4H-SiC(11-20)/SiO2 interface structure, C atom (bonded to 1 H at 1.10 Å and 3 Si at 1.85 to 1.86 Å; bonded to the added H; 0.7 Å into the 4H-SiC from the interface) at a Si vacancy with added 2 H (charge -1; spin moment 1 μB; 2.1 Å into the 4H-SiC from the interface) in a stack / PBEsol ΔSCF on HSE06 geometries (remark: atoms' shifts narrowly missed their lab check; one small model of the interface) / initial-state part of the C 1s shift (relative to the mean line inside the 4H-SiC without the defect) -0.99 eV / final-state (screening) part of the C 1s shift (relative to the mean line inside the 4H-SiC without the defect) 0.49 eV
bare amorphous InGaZnO4, C atom (bonded to 3 H and Al; one of 2 alike) of intact adsorbed AlMe2(OiPr), coverage 0.86 per nm² / r2SCAN ΔSCF on r2SCAN+rVV10 geometries (remark: not checked against measurements; one small patch, and a learned potential made the glass) / initial-state part of the C 1s shift (relative to C bonded to 3 H and Al in gaseous AlMe2(OiPr)) 0.11 eV